Simulation summary

compound & system & theory & remark & result \\
\hline
cleavage of the Si–O bond in Si(CH3)(OH)2-OSiH3, a molecular model of low-k organosilicate glass, by the F⁻ ion in water & microsolvated with 1 extra H2O, 1 mol·L⁻¹ etchant, associative (via adduct) & ωB97M-V/SMD//B3LYP-D4 & this method missed its lab check; with so few waters the barrier may be far off & free energy of activation ΔG_act (25 °C, max. rise from reactants or any prior minimum) 39.5 kJ/mol; base-10 logarithm of the per-bond Eyring rate in s⁻¹ at 25 °C and an etchant concentration of 1 mol L⁻¹ 5.9; base-10 logarithm of the second-order rate constant per bond in L/(mol·s) from the Eyring equation at 25 °C and infinite dilution 8.6 \\
rupture of the Si–N linkage of Si(CH3)(OH)2-NHSiH3 (a molecular model of SiCN) on attack by HF together with HCl in water & 3 extra explicit H2O, preassociated etchant at 1 mol/L, alternative to the lowest path found, direct route, no adduct & ωB97M-V/C-PCM//B3LYP-D4 & this method missed its lab check; ωB97M-V's Si-N barriers are far below those from measured etch rates & free energy of activation ΔG_act (25 °C, max. rise from reactants or any prior minimum) 31.5 kJ/mol \\
the aqueous oxidation of the Si-Si bond of Si(SiH3)2F-SiH3 (a cluster model of silicon) by H2O2 with NH3 & 3 further explicit waters, etchant at 1 mol/L, its parts already together, multistep oxidation & ωB97M-V/SMD//B3LYP-D4 & this method missed its lab check & free energy of activation ΔG_act (25 °C, max. rise from reactants or any prior minimum) 33.3 kJ/mol; log₁₀(k_TST/s⁻¹) per bond (25 °C, [preassociated etchant] = 1 M) 7.0 \\
aqueous H3O⁺-assisted acid hydrolysis of the Si-H bond in the Si model cluster Si(SiH3)F2-H & with 3 extra explicit water molecules and 1 M etchant, via an associative route & PBE0-D3(BJ)/SMD//B3LYP-D4 & this method missed its lab check; probably too high, as the hydronium must stay beside the bond & free energy of activation ΔG_act (25 °C, max. rise from reactants or any prior minimum) 90.8 kJ/mol; base-10 logarithm of the per-bond Eyring rate in s⁻¹ at 25 °C and an etchant concentration of 1 mol L⁻¹ -3.1 \\
Si–Ge bond oxidation by peracetic acid in water (Si(GeH3)(SiH3)(OH)–GeH3 cluster model of SiGe) & 3 more waters included explicitly, 1 mol dm⁻³ etchant, oxidation proceeds stepwise & ωB97M-V/C-PCM//B3LYP-D4 & this method missed its lab check; ωB97M-V's barriers for Ge and SiGe are far above those from measured etch rates & free energy of activation ΔG_act (25 °C, max. rise from reactants or any prior minimum) 93.2 kJ/mol; base-10 logarithm of the per-bond Eyring rate in s⁻¹ at 25 °C and an etchant concentration of 1 mol L⁻¹ -3.5 \\
aqueous cleavage of the Ge-O bond of Ge(GeH3)2(OH)-OGeH3 (a cluster model of germanium's native oxide) by water & neat H₂O, direct path not via an adduct, 3 added explicit H₂O & ωB97M-V/SMD//B3LYP-D4 & this method missed its lab check & free energy of activation ΔG_act (25 °C, max. rise from reactants or any prior minimum) 94.7 kJ/mol; log10(k_Eyring/s⁻¹) per bond at 25 °C in pure water -3.8 \\
hydrolysis of the Si–N bond in the silicon nitride cluster model Si(NH2)3-NH2 by water in aqueous solution & microsolvated by 2 additional waters, in pure water, associative channel & DLPNO-CCSD(T)/CBS//B3LYP-D4 plus ωB97M-V/SMD solvation & this method missed its lab check; ωB97M-V's Si-N barriers are far below those from measured etch rates & free energy of activation ΔG_act (25 °C, max. rise from reactants or any prior minimum) 89.5 kJ/mol; log10(k_Eyring/s⁻¹) per bond at 25 °C in pure water -2.9 \\
oxidative attack of aqueous H2O2, together with HCl, on the Si–Ge bond of the SiGe model cluster SiH(OH)2-GeH3 & multi-step oxidation pathway, 3 extra explicit waters, 1 mol L⁻¹ pre-associated etchant & r2SCAN-D4/SMD//B3LYP-D4 & this method missed its lab check; ωB97M-V's barriers for Ge and SiGe are far above those from measured etch rates & free energy of activation ΔG_act (25 °C, max. rise from reactants or any prior minimum) 46.4 kJ/mol; log₁₀(k_TST/s⁻¹) per bond (25 °C, [preassociated etchant] = 1 M) 4.7 \\
H3O⁺-mediated Ge–Si bond hydrolysis in GeH2(OH)–SiH3 (SiGe cluster model) in aqueous solution & plus 3 explicit H2O, etchant conc. 1 M, proceeding associatively on a path other than the lowest found & ωB97M-V/SMD//B3LYP-D4 & this method missed its lab check; rough, as a constrained structure stands in for a saddle; probably too high, as the hydronium must stay beside the bond; ωB97M-V's barriers for Ge and SiGe are far above those from measured etch rates & free energy of activation ΔG_act (25 °C, max. rise from reactants or any prior minimum) 202.7 kJ/mol \\
In-O bond breaking by H2O2(aq), without O-O scission, in In2O3 modeled as an InCl2(H2O)-OIn(OH)2(H2O) cluster & extra explicit waters: 3, etchant: 1 M, path: new group binds to the metal first & ωB97M-V/C-PCM//B3LYP-D4 & this method missed its lab check; the metal has fewer neighbors than in many solids, so may react far more easily than its film; the metal may hold too few waters; ωB97M-V's barriers on metals are below measured ones; forms with a further bridge, which can be much lower, were left out & free energy of activation ΔG_act (25 °C, max. rise from reactants or any prior minimum) 42.3 kJ/mol; base-10 logarithm of the per-bond Eyring rate in s⁻¹ at 25 °C and an etchant concentration of 1 mol L⁻¹ 5.4 \\
aqueous cleavage of the Sn-O bond of Sn(CH3)(OH)2-OSn(OH)2CH3 (a cluster model of a tin-oxo resist) by oxalic acid & extra explicit waters: 3, etchant: 1 M, path: new group binds to the metal first & r2SCAN-D4/SMD//B3LYP-D4 & this method missed its lab check; the metal has fewer neighbors than in many solids, so may react far more easily than its film; the metal may hold too few waters; ωB97M-V's barriers on metals are below measured ones; forms with a further bridge, which can be much lower, were left out & free energy of activation ΔG_act (25 °C, max. rise from reactants or any prior minimum) 37.8 kJ/mol; base-10 logarithm of the per-bond Eyring rate in s⁻¹ at 25 °C and an etchant concentration of 1 mol L⁻¹ 6.2 \\
bond-breaking attack by water, assisted by H2NCH2CH2NH2, on the Si–C bond of the low-k SiOCH model cluster Si(OSiH3)(OH)2–CH3 in the aqueous phase & with 3 extra explicit water molecules and 1 M etchant, via an associative route & ωB97M-V/SMD//B3LYP-D4 & this method missed its lab check & free energy of activation ΔG_act (25 °C, max. rise from reactants or any prior minimum) 147.9 kJ/mol; base-10 logarithm of the per-bond Eyring rate in s⁻¹ at 25 °C and an etchant concentration of 1 mol L⁻¹ -13.1; base-10 logarithm of the second-order rate constant per bond in L/(mol·s) from the Eyring equation at 25 °C and infinite dilution -13.1 \\